Computed values

r2SCAN+rVV10 gives the reaction Si-CH3 + CH3OH → Si-OCH3 + CH4 of one molecule with one Si-CH3 bond in organosilicate glass (SiCOH) with two methyl groups to three Si (modelled as Si27C18O45H54) (at one 1.84 Å bond picked for a low transition state and for a low product, with the attacked Si bonded to 3 O and 1 C, and the leaving C to 3 H and 1 Si at angles of 109°, 112° and 112° to the bond, in the product) (remark: the glass is a bond-switching model) a distance from the attacked Si to the molecule's O of 1.62 Å.

r2SCAN+rVV10 predicts that the reaction Si-OH + H2O → Si-OH + H2O of one molecule with one Si-OH bond in a-SiO2 with OH:Si = 1:6 (Si36O75H6 cell) (at one 1.62 Å bond picked as typical, with the attacked Si bonded to 4 O, and the leaving O to 1 H and 1 Si at an angle of 118° to the bond, in the product) (remark: the glass is a bond-switching model) has a distance from the attacked Si to the molecule's O of 1.62 Å.

r2SCAN+rVV10 predicts that the reaction Si-H + H2O → Si-OH + H2 of one molecule with one Si-H bond in Si44N62H26 model of a-SiN:H with 20% hydrogen content (at one 1.48 Å bond picked for a low transition state, with the attacked Si bonded to 1 H and 3 N, and the leaving H to 1 Si, in the product) (remark: the glass is a bond-switching model) has a distance from the attacked Si to the molecule's O of 1.64 Å.

r2SCAN+rVV10 gives the reaction Si-H + H2O → Si-OH + H2 of one molecule with one Si-H bond in amorphous H12Si108 (a-Si:H, 10 at.% H) (at one 1.5 Å bond picked for a low transition state, with the attacked Si bonded to H at 1.50, Si at 2.30, Si at 2.32 and Si at 2.32 Å, and the leaving H to 1 Si, in the product) (remark: a learned potential made the glass) a distance from the attacked Si to the molecule's O of 1.66 Å.

r2SCAN+rVV10 gives the reaction Si-H + CH3OH → Si-OCH3 + H2 of one molecule with one Si-H bond in amorphous SiCN:H with a hydrogen content of 39 at.% (simulation cell Si36N22C28H54) (at one 1.5 Å bond picked as typical, with the attacked Si bonded to 1 H, 1 N and 2 C, and the leaving H to 1 Si, in the product) (remark: the glass is a bond-switching model) a distance from the attacked Si to the molecule's O of 1.66 Å.

r2SCAN+rVV10 gives the reaction Si-CH3 + H2O → Si-OH + CH4 of one molecule with one Si-CH3 bond in methyl-terminated OSG (SiCOH) with Me/Si ≈ 0.33 (Si30C10O55H30 cell) (at one 1.83 Å bond picked as typical, with the attacked Si bonded to O at 1.61, O at 1.63, O at 1.65 and C at 1.83 Å, and the leaving C to 3 H and 1 Si at angles of 110°, 111° and 112° to the bond, in the product) (remark: the glass is a bond-switching model) a distance from the attacked Si to the molecule's O of 1.62 Å.